Calculations on Ni<sub>2</sub>Cu<sub>3</sub>Au<sub>4</sub> (C2/m, no. 12) with r2SCAN yield a field gradient Vzz (Ni) of -1.52 ×10²¹ V/m², a field gradient's asymmetry (Ni) of 0.31, a quadrupole coupling size (Ni) of 5.97 MHz and a highest NQR line (Ni) of 3.03 MHz.
With r2SCAN+rVV10, we obtain for LiTl<sub>2</sub>AgTe<sub>2</sub> (Ibam, no. 72) a field gradient Vzz (Ag) of -1.12 ×10²¹ V/m², a field gradient's asymmetry (Ag) of 0.50, a field gradient Vzz (Te) of 12.9 ×10²¹ V/m² and a field gradient's asymmetry (Te) of 0.85.
Calculations on C16H17NO4S2 (P-1) with r2SCAN+rVV10 yield a field gradient Vzz (N) of -7.81 ×10²¹ V/m², a field gradient's asymmetry (N) of 0.14, a quadrupole coupling size (N) of 3.86 MHz and a highest NQR line (N) of 3.03 MHz.
Calculations on Sr<sub>2</sub>Mg<sub>2</sub>Cu (C2/c, no. 15) with r2SCAN yield a field gradient Vzz (Sr) of 1.28 ×10²¹ V/m², a field gradient's asymmetry (Sr) of 0.83, a quadrupole coupling size (Sr) of 9.44 MHz, a highest NQR line (Sr) of 1.48 MHz, a field gradient Vzz (Mg) of 0.63 ×10²¹ V/m² and a field gradient's asymmetry (Mg) of 0.41.
With r2SCAN+rVV10, we obtain for CsCdAsSe<sub>3</sub> (P2<sub>1</sub>/c, no. 14) a field gradient Vzz (Cs) of -3.33 ×10²¹ V/m², a field gradient's asymmetry (Cs) of 0.81, a quadrupole coupling size (Cs) of 0.276 MHz, a highest NQR line (Cs) of 0.055 MHz, a field gradient Vzz (Cd) of 6.08 ×10²¹ V/m² and a field gradient's asymmetry (Cd) of 0.91.
Calculations on BaYInO<sub>4</sub> (P2<sub>1</sub>/c, no. 14) with r2SCAN yield a field gradient Vzz (Ba) of 13.3 ×10²¹ V/m², a field gradient's asymmetry (Ba) of 0.15, a quadrupole coupling size (Ba) of 76.1 MHz, a highest NQR line (Ba) of 38.2 MHz, a field gradient Vzz (Y) of 7.11 ×10²¹ V/m² and a field gradient's asymmetry (Y) of 0.49.
Calculations on Ba<sub>2</sub>Ag<sub>2</sub>Br (R-3m, no. 166) with r2SCAN+rVV10 yield a field gradient Vzz (Ba) of -1.25 ×10²¹ V/m², a field gradient's asymmetry (Ba) of 0.00, a quadrupole coupling size (Ba) of 7.15 MHz, a highest NQR line (Ba) of 3.58 MHz, a field gradient Vzz (Ag) of 6.40 ×10²¹ V/m² and a field gradient's asymmetry (Ag) of 0.00.
With r2SCAN+rVV10, we obtain for BaSn3S4 (Pm) a field gradient Vzz (Ba) of -8.45 ×10²¹ V/m², a field gradient's asymmetry (Ba) of 0.51, a quadrupole coupling size (Ba) of 48.2 MHz and a highest NQR line (Ba) of 25.2 MHz.